DFT results

With r²SCAN+rVV10, we obtain for a surface O atom (bonded to 3 Hf, and to Zr of the adsorbate; 1.3 Å below the adsorbate-free surface's top heavy atom) beside the adsorbed product of the step O-H* + Zr(NMe2)4 → O-Zr(NMe2)3* + HNMe2 on hydroxylated m-HfO2(-111) slab with 2.3 singly coordinated and 2.3 bridge-bonded OH groups per nm² of surface (θ = 0.76 nm⁻²) (remark: the product may have lower forms) a min. O-Hf bond distance of 2.20 Å, a max. O-Hf bond distance of 2.27 Å and an O–Zr(ads) bond length of 2.22 Å.